Simulation summary

Within PBE0-D3(BJ)/SMD//B3LYP-D4, the acidic hydrolysis of PH(O)(OCH2CH3)-OCH2CH3 at the P-O bond by H3O⁺ in aqueous solution (extra explicit waters: 3, etchant: 1 M, mechanism: associative) (remark: this method missed its lab check; in ωB97M-V/SMD it lies below a neighboring minimum, so is no barrier from that side; probably too high, as the hydronium must stay beside the bond) is found to have a Gibbs energy of the third activated complex (breaking of the P-O bond and transfer of H) minus that of the separated reactants at 25 °C of 90.5 kJ/mol.
Within HSE06+rVV10 on r²SCAN+rVV10 geometries, single Na atom on freestanding graphene with a V3 defect (remark: the same calculation in r2SCAN+rVV10 missed its lab check) is found to have a depth of the deepest binding site below the free-atom energy (positive if bound) of 2.44 eV, a transition-state energy relative to the isolated atom, for passage through the sheet of -0.49 eV, a ΔE at the most stable site, relative to an adatom on the defect-free sheet of -1.64 eV and a transition-state energy for passing through the sheet, relative to an adatom on the pristine sheet of 0.30 eV.
The (Zn_Si–Zn_Si) defect complex in Si (silicon) (charge 0, spin 1, about D3d symmetry, nucleus: Si with 4 Si at 2.36 Å, 4.42 Å from the atom with the most spin, mean of 6 alike) was studied in r²SCAN on HSE06 geometries (remark: the ground state is unsure; probably depends on the cell's size; the isotropic part lacks core polarization), where its ²⁹Si isotropic hyperfine coupling constant equals 0.52 MHz and its ²⁹Si dipolar hyperfine coupling T (A∥ = a_iso + 2T) equals -0.26 MHz.
An O atom (neighbours Ga at 1.83 Å (which has 4 O), Zn at 1.92 Å (4 O), Zn at 1.93 Å (4 O)) in a-InGaZnO4 model prepared by cooling at 3 K/ps (melt-quench model no. 1, without defects) was studied in r²SCAN ΔSCF (remark: not checked against measurements; a learned potential made the glass), where its ΔBE(O 1s) relative to the O mean in the defect-free film equals -0.18 eV.
Si_Te in ZnTe (zinc telluride) (dopant-favourable growth limit, (Δμ_Si, Δμ_Te) = (0, -1.07) eV with respect to the elements) was studied in r²SCAN+rVV10 with HSE06 band edges (remark: not checked against measurements), where its ΔE_f(q = -1) with the Fermi energy at the VBM equals 2.98 eV, its ΔE_f(q = -2) with the Fermi energy at the VBM equals 4.12 eV and its formation energy with the Fermi level at midgap equals 1.79 eV.
The reaction [C5H9O2]* + Ru(EtCp)2 → EtCp* + [C5H9O2]Ru(EtCp)* (Ru(EtCp)2 = bis(ethylcyclopentadienyl)ruthenium) at a full inhibitor layer of pivalic acid (bound by tBuCOOH → C5H9O2* + ½ H2; 3.9 per nm²), less one molecule per cell, on clean TiN(100) (A = 1.78 nm², P = 10 Pa) was studied in transition-state theory on optB88-vdW//r²SCAN+rVV10 (remark: not checked against measurements; a lower path may exist; a structure isn't fully relaxed; from a constrained structure, not a true saddle; with estimated vibrations), where its log10 of the reactive sticking coefficient at 250 °C equals -68.9.
Within r²SCAN ΔSCF, an O atom (neighbours Zn at 1.97 Å (which has 5 O), Zn at 2.00 Å (4 O), In at 2.13 Å (5 O), In at 2.16 Å (6 O); 2.56 Å from the defect) at interstitial H (charge -1; as H on metal; nearest metals In at 2.0 Å, In at 2.1 Å, Zn at 2.4 Å, Zn at 2.6 Å and Zn at 2.7 Å) in In-Zn-O in the amorphous phase (In:Zn at. ratio 1:3) (remark: not checked against measurements; a learned potential made the glass; usually not the lowest form at this charge; without the cell's charged background, about 0.2 eV higher per unit of positive charge) is found to have a ΔBE(O 1s) relative to the O mean in the defect-free film of -0.03 eV.
Within HSE06 ΔSCF, an O atom (bonded to 2 Si at 1.64 to 1.65 Å with an angle of 142°; 6.2 Å into the amorphous SiO2 from the interface at the Ga face (0001) of GaN) in a stack of GaN with SiO2 films on its polar faces (remark: atoms' shifts narrowly missed their lab check; one small model of the interface) is found to have a ΔE_B(O 1s) referenced to the average line position inside the a-SiO2 layer of 0.16 eV.
antipolar orthorhombic (Pbca) HfO2 with Ba on 3.12% of the cation sites and compensating vacancies on 1.56% of the O sites (clamped to the polar phase's (001) plane at -2% biaxial strain, in its own lowest orientation, one quasi-random Hf31BaO63 cell) was studied in r²SCAN+rVV10 (remark: not checked against measurements), where its energy relative to the polar orthorhombic Pca2_1 film equals -49.9 meV per formula unit.
Within r²SCAN+rVV10, HfCl4 adsorbed on a full inhibitor layer of 1,3-dimethylimidazol-2-ylidene (bound by IMe + H* → C5H9N2*; 0.7 per nm²) on amorphous SiO2 with 4.1 OH per nm² (1.45 nm² cell) (remark: one patch of a glass that a learned potential made; the slab has a lower form) is found to have a shortest adsorbate–surface Cl–H distance (Cl of the adsorbate, H of the surface) of 2.05 Å, a shortest adsorbate–surface Hf–O distance (Hf of the adsorbate, O of the surface) of 2.01 Å, a z-position of the precursor Hf relative to the top heavy atom of the undisturbed layer of 0.1 Å and a net charge of the adsorbed molecule by Bader charge analysis of -0.12 e.
One Kr atom in Si3N4 (amorphous) (bottleneck of one cell, ring atoms: 5 Si and 5 N, center to nearest atom of unperturbed glass: 1.04 Å, shortest contact: 2.20 Å for Kr–Si) was studied in r²SCAN on r²SCAN+rVV10 geometries (remark: not checked against measurements; a learned potential made the glass; bonds of the glass change), where its permeation barrier (highest point on the lowest-barrier path through the glass, relative to the free gas) equals 9.36 eV and its activation energy for diffusion, from the most stable site to the top of the easiest path through the glass equals 6.82 eV.
MoO2Cl2 adsorbed on a full inhibitor layer of trimethoxy(propyl)silane (bound by Si(nPr)(OMe)3 → SiC6H15O3* + ½ H2; 1.9 per nm²), less one molecule per cell, on pristine Ru(0001) (lateral cell area: 1.57 nm²) was studied in optB88-vdW//r²SCAN+rVV10 (remark: not checked against measurements), where its molecular adsorption energy (negative if bound) equals -2.95 eV.
MoCl5 adsorbate on a bare α-Al2O3(0001) slab (coverage 0.73 per nm², reacted: split into MoCl4 (on Al and O) and Cl (on Al), 1 Mo-Cl bond opened) was studied in HSE06-D3//r²SCAN+rVV10 (remark: not checked against measurements; other products may be lower), where its reactive adsorption energy relative to the gas-phase molecule (negative = exothermic) equals -3.30 eV.
An O atom (bonded to 1 In and 2 Ga; 3.70 Å from the defect) at interstitial H (charge +1; as a hydroxyl; nearest metals Zn at 2.3 Å, Zn at 2.3 Å, In at 2.6 Å, Ga at 2.8 Å and In at 3.0 Å) in amorphous oxide with a metal composition of In:Ga:Zn = 2:1:1 was studied in LAK on r²SCAN geometries (remark: such values missed their lab check; a learned potential made the glass), where its C_Q(¹⁷O) equals 5.35 MHz.
Within r²SCAN+rVV10, Ca-doped monoclinic HfO2 (P21/c) with Ca on 9.38% of cation sites and charge-compensating vacancies on 4.69% of O sites (unstressed, disorder represented by a single Hf29Ca3O61 quasirandom cell) (remark: not checked against measurements; the polar phase is strongly distorted; a more distorted form of the stress-free polar phase is lower) is found to have a total energy difference with respect to the polar Pca2_1 polymorph of -4.0 meV per formula unit.
F_i defect in amorphous In-Ga-Zn oxide, cation ratio In:Ga:Zn = 4:1:1 (fluoride when the charge is -1, F bridging In, In and Zn at 2.16, 2.27 and 2.41 Å respectively, Fermi level at the CB minimum, μ_F taken from ½F2) was studied in DFT-r2SCAN (remark: a learned potential made the glass; not checked against measurements; one site in one model), where its energy required to form the defect in charge state -1 equals -3.23 eV.
Ni_Ge in orthorhombic germanium monoselenide (dopant-favourable growth limit, (Δμ_Ni, Δμ_Ge) = (-0.59, 0) eV with respect to the elements) was studied in r²SCAN+rVV10 with HSE06 band edges (remark: not checked against measurements), where its ΔE_f(q = 0) with the Fermi energy at the VBM equals 1.27 eV, its ΔE_f(q = -1) with the Fermi energy at the VBM equals 1.94 eV, its ΔE_f(q = -2) with the Fermi energy at the VBM equals 2.87 eV, its ΔE_f(q = -3) with the Fermi energy at the VBM equals 4.41 eV, its ΔE_f(q = -4) with the Fermi energy at the VBM equals 5.89 eV and its formation energy with the Fermi level at midgap equals 1.26 eV.
Within harmonic transition-state theory on r²SCAN+rVV10//rev-vdW-DF2, BHN(CH3)2* → N(CH3)2* + BH* on Mo(110) (remark: the same calculation in rev-vdW-DF2 missed its lab check on barriers) is found to have a log10 of the forward rate constant in s⁻¹ at 200 °C of -1.3, a log10 of the forward rate constant in s⁻¹ at 300 °C of 1.2, a log10 of the forward rate constant in s⁻¹ at 400 °C of 3.0 and a log10 of the reverse rate constant in s⁻¹ at 300 °C, per site at unit coverages of 3.8.
Within DFT (LDA), wurtzite-structure AlN with an overall cation-site In fraction of 25% and the dopants filling adjacent cation layers along c in turn (Al36In12N48 supercell, cell shape and volume relaxed to zero stress) is found to have a static dielectric constant perpendicular to c at fixed strain of 9.28 and a c-axis static dielectric constant, strain-clamped of 10.17.
V_O near the a-Al2O3/a-InGaZn4O7 interface (6.4 Å into the amorphous InGaZn4O7 from interface 1, total charge +1, reaction: H in the O vacancy → the vacancy + H on a nearby anion) was studied in HISS + transition-state theory with a kT/h prefactor (remark: one path at one site in one model; not checked against measurements), where its common logarithm of the forward rate coefficient in s⁻¹, with zero-point correction, at 125 °C equals -0.4 and its common logarithm of the forward rate coefficient in s⁻¹, with zero-point correction, at 400 °C equals 5.3.
pseudomorphic Re on a WSe2 monolayer was studied in DFT-PBEsol (remark: the same calculation in r2SCAN+rVV10 missed its lab check on wetting), where its film growth energy per atom for monolayer 3, referenced to the relaxed bulk metal equals 1.54 eV.
A surface Hf atom (bonded to 5 O, and to Cl of the adsorbate; 0.8 Å below the adsorbate-free surface's top heavy atom; Hf-O 1.93 to 2.33 Å, Hf-adsorbate Cl 2.77 Å; one of 2 alike) beside reacted BCl3 (split into BCl2 (on Hf and O) and Cl (on Hf)) on clean m-HfO2(001) (θ = 0.95 nm⁻²) was studied in PBEsol ΔSCF on r²SCAN+rVV10 geometries (remark: its lab check passed, but had no case like this; the surface is metastable, as it has a lower form; other products may be lower; less sure for a transition metal in a compound), where its hafnium 4f7/2 core-electron binding energy shift (ΔCEBE) from the same level in the substrate equals 0.28 eV.
Within DD-RSH-CAM, Cl_i in 3R-molybdenum disulphide is found to have a distance between Cl and its nearest neighbor S in the +1 charge state of 1.91 Å and a distance between Cl and its nearest neighbor S in the -1 charge state of 2.50 Å.
An O atom (bonded to 3 In; 2.90 Å from the defect) at an O vacancy (charge 0; the missing O was bonded to 2 In, 1 Ga and 1 Zn; nearest metals In at 1.4 Å, Ga at 1.7 Å, Zn at 2.5 Å, In at 2.5 Å and In at 3.7 Å) in amorphous oxide with a metal composition of In:Ga:Zn = 3:1:1 was studied in DFT-r2SCAN (remark: such values missed their lab check; a learned potential made the glass), where its C_Q(¹⁷O) equals 5.30 MHz and its EFG asymmetry parameter η equals 0.69.
Within PBEsol on HSE06 geometries, a Si dangling bond (backed by three Si, a model of the Pb1 centre) (charge +1; 1.4 Å into the Si from the interface; nearest its centre are Si at 0.0 Å, Si at 2.3 Å and Si at 2.3 Å) in a stack of SiO2 on Si(001) under 1.5% biaxial tension (remark: atoms' shifts narrowly missed their lab check; one small model of the interface) is found to have an initial-state contribution to the defect-induced Si 2p binding-energy shift of an atom 3.3 Å from the defect's center of 0.53 eV, an initial-state contribution to the defect-induced Si 2p binding-energy shift of an atom 3.7 Å from the defect's center of 0.36 eV, an initial-state contribution to the defect-induced O 1s binding-energy shift of an atom 3.7 Å from the defect's center of 0.39 eV, an initial-state Si 2p binding-energy shift caused by the defect (mean over 2 atoms 3.9 Å from the defect's centre, the 3rd highest in value of 3 sorts there) of 0.30 eV, an initial-state Si 2p binding-energy shift caused by the defect (mean over 2 atoms 3.9 Å from the defect's centre, the 2nd highest in value of 3 sorts there) of 0.38 eV and an initial-state Si 2p core-electron binding energy shift (ΔCEBE) induced by the defect on one atom lying 3.9 Å from its centre, the highest in value of 3 classes at that radius of 0.43 eV.
An O atom (bonded to 2 In and 2 Zn; 3.15 Å from the defect) at an O vacancy holding one H (charge -1; as H on metal; the missing O was bonded to 2 In and 2 Zn; nearest metals Zn at 1.6 Å, In at 1.9 Å, Zn at 2.3 Å, In at 2.8 Å and Zn at 3.5 Å) in amorphous oxide with a metal composition of In:Ga:Zn = 1:1:2 was studied in HSE06 on r²SCAN geometries (remark: such values missed their lab check; a learned potential made the glass; metals trap two of the electrons, and in HSE06 such forms are almost never as stable as charge +1), where its C_Q(¹⁷O) equals 1.53 MHz.
A hydroxyl's O at interstitial H (charge -1; with two electrons trapped on metals) in amorphous Ga-Zn oxide (Ga:Zn = 2:1) was studied in HSE06 ΔSCF on r²SCAN geometries (remark: a learned potential made the glass; without the cell's charged background, about 0.2 eV higher per unit of positive charge; most sites include a lasting rearrangement of the glass; most sites are probably less stable than at charge +1), where its O 1s core-level shift (CLS) averaged over 6 sites and referenced to the mean O binding energy in the defect-free film equals 1.05 eV, its O 1s core-level binding energy shift relative to the O average in the defect-free film (minimum over 6 sites) equals 0.51 eV and its XPS binding-energy shift of O 1s from the oxygen average in the defect-free film (highest value among 6 sites) equals 1.56 eV.
Within r²SCAN+rVV10, tetragonal P42/nmc HfO2 with Gd substituting 6.25% of the cation sites and charge-compensating vacancies on 1.56% of the O sites (+1% biaxial strain relative to the polar phase's (111) plane, lowest-energy orientation for this phase, one Hf30Gd2O63 SQS cell) (remark: not checked against measurements; the tetragonal cell is distorted, and is tetragonal only on average) is found to have a pseudocubic short-axis length of 5.077 Å, an intermediate pseudocubic lattice parameter of 5.095 Å and a length of the longest pseudocubic cell edge of 5.187 Å.
Within rev-vdW-DF2, CH3CCH adsorbed on Ru/Si-terminated CsCl-type RuSi(110) (remark: this method missed its lab check) is found to have a binding energy to the surface (negative if bound) of -1.78 eV and a ΔE_form (ref. CH4(g) and H2(g)) of 3.05 eV.
the gas-phase dissociative electron attachment e⁻ + Co(CO)2(NO)(OH2) → Co(CO)(NO)(OH2)⁻ (as loosely held pieces) + CO was studied in PBE0-D3(BJ)//ωB97X-D3(BJ) (remark: not checked against measurements), where its 0 K thermochemical threshold energy equals 0.08 eV.
the gas-phase reaction YCl2(OtBu) → YCl2 + OtBu was studied in CCSD(T)//PBE0-D3(BJ) (remark: not checked against measurements), where its BDE at 298 K equals 509.0 kJ/mol.
the precursor complex in the gas-phase ligand metathesis of AlF3 with Al(CH3)2Cl giving AlClF2 and Al(CH3)2F (in the singlet electronic state) was studied in PW6B95-D3(BJ)//ωB97X-D3(BJ) (remark: not checked against measurements), where its ΔH(298 K) relative to separated reactants equals -149.5 kJ/mol.